At the hybrid DFT (HSE06) level, the Ti_Hf–H_i pair in ferroelectric orthorhombic HfO2 (charge -2, spin 1/2, about C1 symmetry, nucleus: H with 3 Hf at 1.95 to 2.54 Å and 2 O at 2.12 to 2.14 Å, part of the defect, 2.62 Å from the atom with the most spin) (remark: the electron may be partly the host's own) shows a ¹H HFC Axx (principal value of smallest magnitude) of -5.73 MHz, an intermediate-magnitude principal value of the ¹H hyperfine tensor of -6.16 MHz and a largest-magnitude eigenvalue of A(¹H) of 8.61 MHz. At the hybrid DFT (HSE06) level, the v_Al–H_i pair in θ-Al2O3 (charge 0, spin 1, on the Al site with 4 O at a mean 1.77 Å, about C1 symmetry, nucleus: H with 1 O at 0.97 Å, part of the defect, 6.21 Å from the atom with the most spin) shows a ¹H HFC Axx (principal value of smallest magnitude) of -1.46 MHz, an intermediate-magnitude principal value of the ¹H hyperfine tensor of -2.08 MHz and a largest-magnitude eigenvalue of A(¹H) of 3.36 MHz. According to hybrid DFT (HSE06), the O_P–H_i pair in indium phosphide InP (charge +1, spin 1/2, about C3v symmetry, nucleus: H with 1 O at 0.99 Å, part of the defect and with the most spin) (remark: this charge is never the stable one) has a ¹H HFC Axx (principal value of smallest magnitude) of 19.2 MHz, an intermediate-magnitude principal value of the ¹H hyperfine tensor of -35.7 MHz and a largest-magnitude eigenvalue of A(¹H) of -35.7 MHz.